First-principles data

Sc5TiCu4 in P4/mmm | r2SCAN | single-crystal elastic constant C11 135 GPa | single-crystal elastic constant C12 62.0 GPa | single-crystal elastic constant C13 64.7 GPa | single-crystal elastic constant C33 127 GPa | single-crystal elastic constant C44 47.8 GPa | single-crystal elastic constant C66 44.2 GPa
MnMg<sub>2</sub>LuH<sub>8</sub> in No. 164 | r2SCAN shifted to the HSE06 gap | long-wavelength limit of the optical refractive index n<sub>∞</sub> 2.36 | electronic dielectric constant 5.59 | refractive index at 589 nm 2.49 | birefringence Δn at long wavelengths 0.113 | birefringence at 589 nm 0.130 | E<sub>onset</sub> (direct absorption, α = 1/μm) 3.08 eV
Mg4Sn2Bi in P21/m | r2SCAN | volume per atom 24.8 Å³ per atom
MnInF3 in P-1 | HSE06 | largest magnitude of the magnetisation integrated over one Mn-centred atomic sphere 4.23 Bohr magnetons
Au<sub>4</sub>TiSc in No. 123 | r2SCAN | density of states at the Fermi level with spin-orbit coupling 0.39 per eV per atom
Co<sub>2</sub>SrGe<sub>2</sub> in No. 139 | r2SCAN (remark: metallic, and in good metals electrons carry most of the heat) | electronic heat conductivity λ<sub>e</sub> at 300 K by the Wiedemann–Franz–Lorenz law 45 W/(m·K) | ratio of bulk modulus to shear modulus 1.35 | longitudinal wave speed c<sub>L</sub> 4.65 km s⁻¹ | transverse elastic wave velocity v<sub>t</sub> 2.84 km s⁻¹ | v<sub>m</sub> 3.14 km s⁻¹ | Debye temperature (Θ<sub>D</sub>) 357 K | minimum phonon thermal conductivity 0.84 W/(m·K)
Pu<sub>3</sub>AuNa<sub>4</sub>S<sub>8</sub> in No. 12 | r2SCAN | E<sub>f</sub> -1.56 eV atom⁻¹
Nb3V2Ru in Cmmm | r2SCAN | mean atoms-in-molecules (AIM) basin volume for Nb 16.3 Å³ | mean atoms-in-molecules (AIM) basin volume for V 12.8 Å³ | mean atoms-in-molecules (AIM) basin volume for Ru 19.7 Å³
RuCo<sub>2</sub>YC in No. 123 | r2SCAN | 2p-projected electron count per C site in the occupied bands 3.4 | carbon 2p band centre (filled states only, Fermi level at zero) -5.51 eV
U<sub>2</sub>NaCsO<sub>7</sub> in No. 123 | r2SCAN | ⟨q<sub>Bader</sub>⟩(Cs) 0.91 e | ⟨q<sub>Bader</sub>⟩(Na) 0.91 e | ⟨q<sub>Bader</sub>⟩(U) 3.01 e | ⟨q<sub>Bader</sub>⟩(O) -1.12 e
AgLa<sub>4</sub>LiO<sub>8</sub> in No. 65 | HSE06 | calculated band gap 2.15 eV
CdMnO3 in R-3 | HSE06 | calculated band gap 3.06 eV